Calculated properties

Within HSE06 hybrid DFT, a neutral Rh-on-Ni antisite (Rh_Ni) (site 2 of 2) in FeRhNi6 in P-6m2 (24-atom host supercell) is found to have a largest local magnetic moment (spin contribution) of 3.473 μ_B.
Within PBEsol+SOC, Mg2IrInO6 in R3 (remark: not the ground state; doubtful) is found to have a largest local magnetic moment (spin contribution) of 0.042 μ_B.
Within DFT-LDA, a (110)-oriented ZrMoO4 surface in I41/amd (8.8 Å thick layer) (remark: doubtful) is found to have a largest local magnetic moment (spin contribution) of 1.016 μ_B.
Within DFT (PBEsol), a substitutional Ru impurity at the Lu site (Ru_Lu) in LuVO4 in C2/c (1 out of 4) (remark: doubtful: differences from other cells or methods may come from unequal k-meshes, smearings or other settings) is found to have a largest local magnetic moment (spin contribution) of 0.651 μ_B.
The neutral As vacancy (V_As) (site 1 of 2) in Al7P5As2 in R3m (56-atom host supercell) was studied in MS0, where its largest local magnetic moment (spin contribution) equals 0.069 μ_B.
SrCaCu2Cl8 in I422 was studied in HSE06 hybrid DFT, where its largest local magnetic moment (spin contribution) equals 0.626 μ_B.
a (101)-oriented Mn3Co7 surface in P4/mmm (4.8 Å thick layer) was studied in HSE06 hybrid DFT (remark: not the ground state), where its largest local magnetic moment (spin contribution) equals 3.971 μ_B.
Mn3Cu3Se8 in R-3m was studied in HISS, where its largest local magnetic moment (spin contribution) equals 3.862 μ_B.
a (100)-oriented Na3CrO4 surface in I-42m (12.5 Å thick layer) was studied in HSE06 hybrid DFT, where its largest local magnetic moment (spin contribution) equals 1.001 μ_B.
Within HSE06 hybrid DFT, a (11-20)-oriented Cs2NaFeH6 surface in P-3m1 (12.3 Å thick layer) is found to have a largest local magnetic moment (spin contribution) of 0.964 μ_B.
A substitutional Ni impurity at the Ga site (Ni_Ga) in chalcopyrite CuGaSe2 (1 out of 10) was studied in HSE06 hybrid DFT, where its largest local magnetic moment (spin contribution) equals 1.388 μ_B.
Within DFT (PBEsol), a (11-20)-oriented MnCo3 surface in P-6m2 (3.7 Å thick layer) (remark: doubtful: the cells may differ in a second way, such as a distortion that only some of them made, so their differences needn't come from the stated change) is found to have a largest local magnetic moment (spin contribution) of 3.771 μ_B.
a (010)-oriented In2MnZr2S6 surface in C2/m (5.4 Å thick layer) was studied in r2SCAN meta-GGA (remark: not the ground state), where its largest local magnetic moment (spin contribution) equals 3.925 μ_B.
perovskite MnTiO3 was studied in HSE06 hybrid DFT (remark: not the ground state), where its largest local magnetic moment (spin contribution) equals 4.570 μ_B. Experiment gives MnTiO3 (I, R-3) an ordered moment of 4.55 μB (for Mn, neutron diffraction).
Sr2PrSbO6 in P21/c was studied in DFT (PBEsol), where its largest local magnetic moment (spin contribution) equals 1.795 μ_B.
Within LDA+SOC, the (110) surface of TiAu2Cu in P4/mmm (4.2 Å film) (remark: doubtful) is found to have a largest local magnetic moment (spin contribution) of 0.732 μ_B.
a (110)-oriented Co5GaAl4 surface in P4/mmm (4.0 Å thick layer) was studied in DFT (PBEsol), where its largest local magnetic moment (spin contribution) equals 0.731 μ_B.
Within HSE06 hybrid DFT, a (110)-oriented Cs2NaTiCl6 surface in Fm-3m (14.6 Å thick layer) is found to have a largest local magnetic moment (spin contribution) of 0.877 μ_B.
Within HISS, TiMnO4 in P2/c (remark: not the ground state) is found to have a largest local magnetic moment (spin contribution) of 2.764 μ_B.
Within TASK, H2MnP2O7 in C2/c is found to have a largest local magnetic moment (spin contribution) of 4.683 μ_B.
Within WC, fluorite PuO2 is found to have a largest local magnetic moment (spin contribution) of 3.947 μ_B.
The (100) surface of Ba2TbNbO6 in I4/m (5.9 Å film) was studied in HISS, where its largest local magnetic moment (spin contribution) equals 5.810 μ_B.
Within HSE06 hybrid DFT, a (100)-oriented TlFeSe2 surface in C2/m (5.1 Å thick layer) is found to have a largest local magnetic moment (spin contribution) of 2.809 μ_B.
Within r2SCAN meta-GGA, a (010)-oriented wolframite NiWO4 surface (5.6 Å thick layer) (remark: not the ground state) is found to have a largest local magnetic moment (spin contribution) of 1.675 μ_B.